Calculated properties

formula & symmetry & case & method & remark & result \\
\hline
bare Cu(110) & - & band of the antisymmetric N-C stretch of CH3 bonded to N (mixed with the rock of CH3 bonded to N; one mode per cell) at the reacting site after the step SiMe3(NMe2) → SiMe3* + NMe2*, 1.1 nm² cell & GGA-PBEsol & such values missed their lab check in r2SCAN+rVV10; the product may have lower forms & harmonic vibrational wavenumber ν̃ 1141 cm^-1 \\
Si(OEt)4 adsorbed on hydroxylated monoclinic HfO2(001), with 7.6 bridging OH per nm² & - & coverage 0.95 per nm², intact & HSE06-D3//r²SCAN+rVV10 & not checked against measurements & adsorption energy E$_{ads}$ (negative = exothermic) -1.94 eV \\
reaction AlH(Cp)* → Al(Cp)* + H* on Al-terminated NiAl(100) & - & - & RPBE//rev-vdW-DF2 & an adsorbate's ring lies on the surface, and has nearly left its metal & barrier height from the adsorbed reactant to the transition state 0.62 eV \\
reaction Ir(EtCp)(chd)* → Ir(chd)* + (EtCp)* on Ir(111) precovered with 5.0 O per nm² & - & 1.61 nm² cell, chd: 1,3-cyclohexadiene & r²SCAN+rVV10//rev-vdW-DF2 & the same calculation in rev-vdW-DF2 missed its lab check on clean surfaces' barriers; DFT didn't follow the whole path; the clean surface's value is doubtful & ΔE$_{a}$,app (covered − clean), with gas-phase reference states 0.46 eV \\
TiO$_{2}$ (titania) & P4$_{2}$/mnm, #136 & rutile-type structure, in tension along [100], other stresses relaxed & HSE06 on r²SCAN geometries & past the first instability in r2SCAN; on a coarse k-mesh that may miss the band edges & band gap at the r2SCAN maximum stress 3.11 eV \\
cubic zinc-blende GaN with 25% of the cations substituted by Ca and 25% by Sn & - & stress-free, one quasi-random Ga24Ca12Sn12N48 cell & r²SCAN+rVV10 & not checked against measurements & a-axis lattice parameter 4.786 Å \\
a single Ta adatom on Zr(0001) & - & - & r²SCAN+rVV10 & this method missed its lab check on barriers; the slab's magnetism may be an artefact & hopping barrier along the easiest diffusion direction 0.118 eV; exchange diffusion barrier with a surface atom 0.827 eV \\
anatase TiO$_{2}$ (I41/amd) with Sn/(Sn+Ti) = 6.25% (1.8×10²¹ cm⁻³) & - & periodic array of neutral dopants, at the undoped r2SCAN lattice, no spin-orbit coupling & LAK on r²SCAN geometries & not checked against measurements & doped-to-undoped conduction band velocity ratio at the filling level for one electron per dopant, corrected for supercell band folding 1.02; unfolded CB spectral weight at E$_{F}$ assuming 1 e⁻ per dopant 86 %; Sn character of the conduction band at the Fermi level corresponding to one electron per dopant 0.0 %; projected weight of the undoped conduction band on the atom to be replaced, at the level one electron per dopant would reach 6.0 % \\
NH2 adsorbed on α-cristobalite SiO2(101) with 4.9 NH2 per nm² & - & coverage 0.61 per nm², intact & r²SCAN+rVV10 & the surface is metastable, as it has a lower form & deformation energy of the surface 0.05 eV; molecular deformation energy on adsorption 0.00 eV; E$_{int}$ between the deformed adsorbate and surface -0.48 eV; adsorption energy contribution from nonlocal vdW correlation -0.10 eV; change in zero-point energy upon adsorption 0.07 eV; highest harmonic wavenumber of the adsorbate 3426 cm^-1 \\
gaseous AlS & - & name: aluminium monosulfide & binary-encounter-Bethe (BEB) theory on G0W0 levels//ωB97X-D3(BJ) & this method missed its lab check & peak electron-impact TICS 8.45 Å² \\
non-polar orthorhombic (Pbcn) HfO2 with N on 3.12% of the anion sites and compensating vacancies on 1.56% of the O sites & - & clamped to the polar phase's (001) plane at -2% biaxial strain, in its own lowest orientation, Hf32O61N2 cell & r²SCAN & not checked against measurements & computed energy band gap (counting any defect levels) 3.6 eV \\
gas-phase protolysis Pt(CH3)3Cp + N2H4 → Pt(NH2NH)(CH3)2Cp + CH4 & - & - & r²SCAN-D4//ωB97X-D3(BJ) & the same calculation in ωB97M-V missed its lab check on transition metals' reaction enthalpies & reaction enthalpy ΔH$_{r}$ (298 K) -17.9 kJ mol⁻¹ \\
Br/GaAs(110) with 5.9 Br atoms nm⁻² adsorbed on the originally clean surface & - & 1.35 nm² cell & r²SCAN+rVV10 & a rebuilt layer, which a real surface needn't reach; from a provisional projection & average Ga-As back-bond ICOHP before surface modification (bonds that stay intact, surface Ga that receives 1 added Br) -5.17 eV; ICOHP_avg,after of retained Ga–As back bonds for surface Ga coordinated by 1 added Br -5.08 eV \\
HfZrO$_{4}$ (HZO) & Pc, #7 & Y–N defect pair (Y$_{\mathrm{Hf}}$–N$_{\mathrm{O}}$), polar orthorhombic phase, Hf and Zr in alternate (001) planes, charge +3, spin 1/2, on the O site with 2 Hf and 1 Zr at a mean 2.11 Å, about C1 symmetry, nucleus: Zr with 6 O at 1.99 to 2.24 Å and 1 N at 2.26 Å, 2.26 Å from the atom with the most spin & PBEsol on HSE06 geometries & - & ⁹¹Zr nuclear quadrupole coupling constant (NQCC) 52.7 MHz; local spin population from Voronoi analysis 0.026 electrons \\
C-doped GaAlAs$_{2}$ (P-4m2, 3.12% of Ga sites substituted, 3.4×10²⁰ cm⁻³) & - & ordered alloy, periodic array of neutral dopants, at the undoped r2SCAN lattice, no spin-orbit coupling & LAK on r²SCAN geometries & not checked against measurements; one dopant per cell can't show mixed charge states & ratio of free-carrier concentration in the host bands to dopant concentration 0.00 \\
a-GaZnO (Ga:Zn = 5:1) & - & O atom (bonded to 3 Ga at 1.86 to 1.90 Å), defect-free, quenched sample 6 & HSE06 on r²SCAN geometries & such values missed their lab check; a learned potential made the glass & nuclear quadrupole coupling constant C_Q of ¹⁷O 5.96 MHz \\
Sb in place of one Ru atom 4.4 Å below the Ru(10-11) surface & - & - & rev-vdW-DF2 & this method missed its lab check on pure metals & ΔE$_{sub}$ (Sb from SbH$_{3}$(g) − 3/2 H$_{2}$(g), Ru to Ru(s)) -0.50 eV \\
non-crystalline SrTiO$_{3}$ & - & reaction Ti-O + NH3 → Ti-NH2 + H-O of one molecule with one Ti-O bond, at one 1.78 Å bond picked as typical, with the attacked Ti bonded to 4 O, and the leaving O to 1 Ti and 3 Sr at angles of 99°, 108° and 133° to the bond & transition-state theory on r²SCAN+rVV10 & not checked against measurements; a learned potential made the glass; other bonds change too; the search is unsure in glasses with a metal; the attacked bond doesn't fully break; no tunnelling or back reaction & base-10 logarithm of the per-bond reaction rate in s⁻¹ under equilibrium with the gas phase (p = 1 bar, T = 400 °C) -8.9; base-10 logarithm of the per-bond reaction rate in s⁻¹ under equilibrium with the gas phase (p = 1 bar, T = 900 °C) -3.0 \\
a-InZnO (In:Zn = 1:5) & - & O atom (bonded to 1 In and 3 Zn at 2.00 to 2.08 Å), defect-free, quenched sample 6 & HSE06 on r²SCAN geometries & such values missed their lab check; a learned potential made the glass & nuclear quadrupole coupling constant C_Q of ¹⁷O -2.63 MHz \\
CH$_{3}$OH* decomposition to CH$_{3}$O* + H* over Rh(211) in the presence of coadsorbed ethylcyclopentadienyl (EtCp) at 1.7 nm⁻² & - & 1.78 nm² cell & rev-vdW-DF2 & this method missed its lab check on clean surfaces' barriers; any barrier to entering the layer is left out & apparent activation barrier, referenced to the gas-phase reactant -0.19 eV \\
borosilicate glass with four B to 15 Si (modelled as Si30B8O72) & - & one N2 molecule, at one cell's bottleneck, in a ring of 6 Si, 2 B and 8 O atoms, centred 1.99 Å from the nearest atom of the undisturbed glass, closest contact N to O 2.64 Å & transition-state theory on r²SCAN+rVV10 & not checked against measurements; the glass is a bond-switching model; may hold only below about 10^5 Pa; uncertain by an order of magnitude or more; a real film may be far more permeable & log10 of that cell's dilute-gas permeability in mol/(m s Pa) at 25 °C -27.3 \\
h-BN & P63/mmc & Al on B's site next to Si on B's site, at the measured lattice, charge -1, atom: N with 1 B at 1.40 Å, 1 Si at 1.72 Å and 1 Al at 1.74 Å, 1.7 Å from the defect & r²SCAN & - & N Bader charge q (ground state) -2.29 e; Bader charge difference Δq of N (defective minus pristine crystal) -0.07 e \\
the reactant complex of the gas-phase protolysis Ga(CH3)3 + CH3C(O)OH → Ga(CH3C(O)O)(CH3)2 + CH4 & - & singlet & r²SCAN-D4//ωB97X-D3(BJ) & not checked against measurements & enthalpy at 298 K with respect to the infinitely separated reactants -62.0 kJ mol⁻¹ \\
Ge4SeS3 & P-1 & Ni on Ge's site, an ordered alloy, on the 2i site with 3 S neighbours at a mean 2.44 Å & HSE & this method missed its lab check & most positive stable charge 0.00 e; lowest charge state that is stable -1 e \\
reaction SiH* → H* + Si* on Si-terminated Mo3Si(110) precovered with 14.8 Si per nm² & - & 1.35 nm² cell & harmonic transition-state theory on rev-vdW-DF2 & this method missed its lab check on clean surfaces' barriers; an adsorbed state may be short-lived; the layer has a lower arrangement that the search missed & log10 k$_{f}$(200 °C) in s⁻¹ 6.5; log10 k$_{f}$(300 °C) in s⁻¹ 7.6; log10 k$_{f}$(400 °C) in s⁻¹ 8.5 \\
a-GaZnO (Ga:Zn = 1:1) & - & O atom (bonded to 1 Ga and 3 Zn; 3.93 Å from the defect) at an O vacancy holding two H (charge +2; as one H on metal and a hydroxyl; the missing O was bonded to 2 Ga and 1 Zn; nearest metals Ga at 1.8 Å, Zn at 2.2 Å, Ga at 2.9 Å, Zn at 3.1 Å and Ga at 3.2 Å) & HSE06 on r²SCAN geometries & such values missed their lab check; a learned potential made the glass; the sign means little, as η is near 1 & nuclear quadrupole coupling constant C_Q of ¹⁷O 2.90 MHz \\
gas-phase ligand exchange TaH3Cp2 + Al(CH3)3 → TaH2(CH3)Cp2 + AlH(CH3)2 & - & - & transition-state theory with Eckart tunneling on r²SCAN-D4//ωB97X-D3(BJ) & not checked against measurements & log₁₀ of the second-order rate constant (cm³ molecule⁻¹ s⁻¹) in the infinite-pressure limit at 100 °C -31.3; log₁₀ of the second-order rate constant (cm³ molecule⁻¹ s⁻¹) in the infinite-pressure limit at 200 °C -28.0; log₁₀ of the second-order rate constant (cm³ molecule⁻¹ s⁻¹) in the infinite-pressure limit at 300 °C -25.9; log₁₀ of the second-order rate constant (cm³ molecule⁻¹ s⁻¹) in the infinite-pressure limit at 400 °C -24.3 \\
alpha-aluminum oxide & R$\bar{3}$c, #167 & Ge–F defect pair (Ge$_{\mathrm{Al}}$–F$_{\mathrm{O}}$), charge +1, spin 1/2, about C1 symmetry, nucleus: O with 3 Al at 1.86 to 1.98 Å and 1 Ge at 2.09 Å, 2.09 Å from the atom with the most spin & HSE & this charge is never the stable one & a$_{iso}$(¹⁷O) -56.5 MHz; ¹⁷O dipolar hyperfine coupling T (A∥ = a$_{iso}$ + 2T) -13.5 MHz; eQV_zz/h at the ¹⁷O nucleus 2.65 MHz; quadrupolar asymmetry parameter η$_{Q}$ 0.48; local spin population from Voronoi analysis 0.080 electrons; spin-up minus spin-down s occupation in the atom's PAW sphere 0.007 electrons \\
β-Si3N4(10-10) with 4.5 NH2 and 4.5 NH per nm², after adsorbing 6.0 HF per nm² & - & reaction HF(g) → HF(surface, split or whole), 1.32 nm² cell & rev-vdW-DF2//r²SCAN+rVV10 & not checked against measurements & average ΔE of reaction over the coverage range from zero to the present coverage -1.34 eV; mean energy of reaction for raising the coverage from 4.5 per nm² to this value -1.05 eV \\
molybdenite (molybdenum disulphide) & P6$_{3}$/mmc, #194 & Ti–O defect pair (Ti$_{\mathrm{Mo}}$–O$_{\mathrm{S}}$), 2H polytype, at the measured lattice, charge 0, Cs symmetry, local vibrational mode: the 3rd highest of 4 & r²SCAN & may lie within the host's longitudinal optical band & ω$_{harm}$ 488 cm^-1 \\
Pd$_{2}$Si (palladium silicide) & P$\bar{6}$2m, #189 & Nb-for-Si substitution, the lowest of the inequivalent sites, rich limits set by the pure elements or spontaneous vacancies, ignoring other compounds & RPBE on r²SCAN geometries & not checked against measurements & heat of solution of bulk niobium at the Pd-rich limit -0.11 eV; heat of solution of bulk niobium at the Si-rich limit 1.88 eV \\
cubic yttria & - & O–Hf defect pair (O$_{\mathrm{i}}$–Hf$_{\mathrm{Y}}$), charge 0, spin 1/2, on the Y site with 6 O at a mean 2.28 Å, about C1 symmetry, nucleus: O with 4 Y at 2.23 to 2.32 Å, 2.82 Å from the atom with the most spin & HSE & this charge is never the stable one & atomic p spin population ρ$_{p}$ (PAW sphere) 0.022 electrons \\